DFT results

Formula; Symmetry; Method; Remark; E_f [eV atom⁻¹]
rubidium aluminate; I-42d; HSE06; -; -2.61
Zr6NbRh5; Immm; PBEsol; -; -0.65
In3Cu2Co2Sb3; P3m1; BEEF-vdW; doubtful: it includes the strain energy of another functional's geometry; 0.08
Y3ScAl4; P4/mmm; PET-OMat-S (machine-learned potential); -; -0.43
palmierite-type barium orthovanadate; -; r2SCAN; -; -3.18
TiPdAl; P63/mmc; r²SCAN+SOC; doubtful: it includes the strain energy of another functional's geometry; -0.70
CsRbIn2As2O; Cm; LDA; doubtful: it includes the strain energy of another functional's geometry; -0.82
Ge5Si7; Pmm2; LDA; -; 0.02
HfTi3Se8; P-3m1; HSE06+D3(BJ); doubtful: it includes the strain energy of another functional's geometry; -1.32
K4AuCuAsP; Cm; MS1; -; -0.46
ScNb2B4; Immm; r²SCAN+rVV10; -; -0.89
Y3Co2; P-3m1; HSE06; doubtful: it includes the strain energy of another functional's geometry; 0.16
Y2Pt4InGa; P-3m1; r2SCAN; -; -1.10
Cd3SSe2; Cc; r2SCAN; -; -0.78
Ca4Ag2AuBi; R-3m; HSE06; -; -0.57
Ti6TlSnC2; Fm-3m; LDA; -; -0.64
double perovskite lanthanum zinc titanate; -; MACE-MPA-0 (machine-learned potential); -; -3.14
TaNb; R-3m; r²SCAN+SOC; -; 0.10
PtNi3Ge4; Pm; LDA; doubtful: it includes the strain energy of another functional's geometry; -0.41
La3LuTe2SeS; Pm; PBEsol; -; -1.76
Ca3Mg4; I4/mmm; r2SCAN; -; -0.05
K4As3PH4; P1; PET-MAD-S 1.6 (machine-learned potential); -; -0.36
YSc2S3; P-3m1; LDA; doubtful: it includes the strain energy of another functional's geometry; -2.23
Mn3CuFe6Al6; C2; MACE-MPA-0 (machine-learned potential); -; -0.21